Simulation summary

At the r2SCAN meta-GGA level, the Ru-Cu-Ag compound Ru$_{4}$Cu$_{3}$Ag$_{2}$ [Imm2] (at 2 gigapascals) shows a D(E) averaged from about 0.2 eV below to about 0.2 eV above E$_{F}$ of 0.895 states/eV per atom.
At the DFT (PBEsol) level, the calcium copper arsenide CaCuAs [I4$_{1}$md] shows a D(E) averaged from about 0.2 eV below to about 0.2 eV above E$_{F}$ of 0.304 states/eV per atom and a ΔE (vs. P63/mmc phase) of 59.63 meV atom⁻¹.
According to rev-vdW-DF2, MoTa$_{2}$Se$_{3}$Te$_{3}$ [P3m1] (lattice parameters set to MoPt$_{2}$Se$_{3}$Te$_{3}$ values) has a D(E) averaged from about 0.2 eV below to about 0.2 eV above E$_{F}$ of 0.742 states/eV per atom.
At the DFT (PBEsol) level, the Y-Co-Ga compound YCoGa$_{5}$ [P4/mmm] (+2.25% biaxial strain in (001), no Poisson relaxation) shows a D(E) averaged from about 0.2 eV below to about 0.2 eV above E$_{F}$ of 0.295 states/eV per atom, a total energy per atom referenced to zero strain of 10.75 meV atom⁻¹ and an average in-plane normal stress (+ tensile, − compressive) of 4.665 GPa.
According to rVV10, MgPtSn [F-43m] has a D(E) averaged from about 0.2 eV below to about 0.2 eV above E$_{F}$ of 0.452 states/eV per atom, a mean Fermi speed of 9.140 10⁵ m/s, a polycrystalline shear modulus in the Voigt-Reuss-Hill approximation of 28.28 GPa, a Hill-averaged Young's modulus of 76.36 GPa, a C$_{11}$ of 120.3 GPa and a C$_{12}$ of 67.34 GPa.
According to GAM, the potassium indium titanium chloride KIn$_{2}$TiCl$_{6}$ [R3] has a D(E) averaged from about 0.2 eV below to about 0.2 eV above E$_{F}$ of 0.690 states/eV per atom, a near-E$_{F}$ spin polarization of 100 % and a maximum local spin moment of 0.963 μB.
At the DFT (PBEsol) level, the Zr-Co compound ZrCo$_{3}$ [Pm$\bar{3}$m] (lattice parameters set to ZrIr$_{3}$ values) shows a D(E) averaged from about 0.2 eV below to about 0.2 eV above E$_{F}$ of 1.379 states/eV per atom, a mean Fermi speed of 2.066 10⁵ m/s, a near-E$_{F}$ spin polarization of -92.14 %, a polycrystalline shear modulus in the Voigt-Reuss-Hill approximation of 37.54 GPa, a Hill-averaged Young's modulus of 95.70 GPa and a C$_{11}$ of 102.4 GPa.
According to WC, the Co-Fe compound CoFe [Cmme] has a D(E) averaged from about 0.2 eV below to about 0.2 eV above E$_{F}$ of 1.137 states/eV per atom, a mean Fermi speed of 2.757 10⁵ m/s, a near-E$_{F}$ spin polarization of -53.26 % and a maximum local spin moment of 2.422 μB. When CoFe (ordered CsCl type, Pm-3m) is measured, the ordered moment is 3.05 μB (for Fe, approximate).
According to r2SCAN+SOC, the Ta-Mo-Ir compound Ta$_{4}$Mo$_{3}$Ir [Pmmm] (+0.8% equibiaxial strain in (001)) has a D(E) averaged from about 0.2 eV below to about 0.2 eV above E$_{F}$ of 0.538 states/eV per atom, a total energy per atom referenced to zero strain of 2.427 meV atom⁻¹ and an average in-plane normal stress (+ tensile, − compressive) of 2.982 GPa.
According to r2SCAN meta-GGA, ScPdNS [P4/mmm] (lattice parameters set to ScNiNS values) has a D(E) averaged from about 0.2 eV below to about 0.2 eV above E$_{F}$ of 0.230 states/eV per atom and a mean Fermi speed of 9.077 10⁵ m/s.
At the DFT (PBEsol) level, the barium iridium platinum sulfide Ba$_{2}$IrPtS$_{6}$ [Fm$\bar{3}$m] (remark: doubtful) shows a D(E) averaged from about 0.2 eV below to about 0.2 eV above E$_{F}$ of 1.261 states/eV per atom.
At the r2SCAN meta-GGA level, the Ag-Co-Ni-Ga compound AgCo$_{4}$NiGa$_{2}$ [R$\bar{3}$m] shows a D(E) averaged from about 0.2 eV below to about 0.2 eV above E$_{F}$ of 0.836 states/eV per atom, a near-E$_{F}$ spin polarization of -57.24 % and a maximum local spin moment of 1.467 μB.
At the LDA+SOC level, RhCuAl4 [C2/m] shows a D(E) averaged from about 0.2 eV below to about 0.2 eV above E$_{F}$ of 0.306 states/eV per atom.
At the HSE06 hybrid DFT level, Pd3IrGe4 [C2/m] shows a D(E) averaged from about 0.2 eV below to about 0.2 eV above E$_{F}$ of 0.259 states/eV per atom.
According to vdW-DF-cx, SnIn2Se2Te2 [I-4m2] has a D(E) averaged from about 0.2 eV below to about 0.2 eV above E$_{F}$ of 0.342 states/eV per atom.
At the LDA (VWN) level, ScNbMnFe [P42/mmc] (+4.5% biaxial strain in the (001) plane, other dimensions held) shows a D(E) averaged from about 0.2 eV below to about 0.2 eV above E$_{F}$ of 1.050 states/eV per atom, a near-E$_{F}$ spin polarization of -44.49 % and a maximum local spin moment of 0.489 μB.
At the LDA (VWN) level, the strontium copper palladium phosphide Sr$_{2}$CuPd$_{3}$P$_{4}$ [P$\bar{4}$m2] shows a D(E) averaged from about 0.2 eV below to about 0.2 eV above E$_{F}$ of 0.360 states/eV per atom.
According to HSE06+D3(BJ), Sn2S3Se [Fmm2] (at 12 GPa) has a D(E) averaged from about 0.2 eV below to about 0.2 eV above E$_{F}$ of 0.319 states/eV per atom.
At the AM05 level, Zr$_{2}$BAs [Cmcm] shows a D(E) averaged from about 0.2 eV below to about 0.2 eV above E$_{F}$ of 0.400 states/eV per atom.
At the OFR2 level, the Zr-Nb-Ru-Co compound ZrNbRu$_{2}$Co$_{2}$ [Imm2] shows a D(E) averaged from about 0.2 eV below to about 0.2 eV above E$_{F}$ of 1.179 states/eV per atom.
According to HSE06 hybrid DFT, Sc3RuIr2Al3 [P-62m] (-3.6% uniaxial strain along [0001]) has a D(E) averaged from about 0.2 eV below to about 0.2 eV above E$_{F}$ of 0.609 states/eV per atom.
According to rMS-RPBEl, the Cr-Rh compound Cr$_{5}$Rh [P4/mmm] (remark: doubtful) has a D(E) averaged from about 0.2 eV below to about 0.2 eV above E$_{F}$ of 0.634 states/eV per atom, a near-E$_{F}$ spin polarization of 63.89 % and a maximum local spin moment of 2.362 μB.
According to vdW-DF2, V2Ir3Zn [P4/mmm] (at 4.5 GPa) has a D(E) averaged from about 0.2 eV below to about 0.2 eV above E$_{F}$ of 1.044 states/eV per atom.
According to r2SCAN+rVV10, the nickel copper sulfide Ni$_{2}$CuS$_{6}$ [C2/m] has a D(E) averaged from about 0.2 eV below to about 0.2 eV above E$_{F}$ of 0.548 states/eV per atom.
According to DFT (PBEsol), the titanium platinum silicide TiPtSi$_{2}$ [Pmmm] (uniaxial ε_[010] = -3%, ε$_{⊥}$ = 0) has a D(E) averaged from about 0.2 eV below to about 0.2 eV above E$_{F}$ of 0.532 states/eV per atom, a mean Fermi speed of 4.624 10⁵ m/s, a total energy per atom referenced to zero strain of 10.07 meV atom⁻¹ and an axial stress under uniaxial loading (tensile positive) of -7.619 GPa.
According to r2SCAN+D3(BJ), La3Ru2Al3 [C2/m] has a D(E) averaged from about 0.2 eV below to about 0.2 eV above E$_{F}$ of 0.521 states/eV per atom.
At the DFT (PBEsol) level, EuPtAl2 [Cmcm] shows a D(E) averaged from about 0.2 eV below to about 0.2 eV above E$_{F}$ of 1.673 states/eV per atom, a near-E$_{F}$ spin polarization of 71.57 % and a maximum local spin moment of 6.710 μB.
At the DFT-LDA level, the lanthanum boride LaB$_{6}$ [Pm$\bar{3}$m] shows a D(E) averaged from about 0.2 eV below to about 0.2 eV above E$_{F}$ of 0.124 states/eV per atom.
At the AM05 level, the Mg-La-Ru compound MgLa$_{3}$Ru [Pm$\bar{3}$m] (-0.5% equibiaxial strain in (001)) shows a D(E) averaged from about 0.2 eV below to about 0.2 eV above E$_{F}$ of 0.922 states/eV per atom, a total energy per atom referenced to zero strain of 0.351 meV atom⁻¹ and an average in-plane normal stress (+ tensile, − compressive) of -0.432 GPa.
At the v2-sregTM level, the Ir-Cu-Zn-Ga compound IrCuZnGa [I$\bar{4}$m2] shows a D(E) averaged from about 0.2 eV below to about 0.2 eV above E$_{F}$ of 0.308 states/eV per atom and a mean Fermi speed of 7.272 10⁵ m/s.
At the r2SCAN+rVV10 level, the Pd-Cu compound PdCu [Pmmn] (remark: doubtful: the average over energy may be far from the value at the Fermi level itself, and can even change the other way) shows a D(E) averaged from about 0.2 eV below to about 0.2 eV above E$_{F}$ of 0.534 states/eV per atom.
At the DFT (PBEsol) level, YHfTi₂N₄ [P2/m] shows a D(E) averaged from about 0.2 eV below to about 0.2 eV above E$_{F}$ of 0.370 states/eV per atom.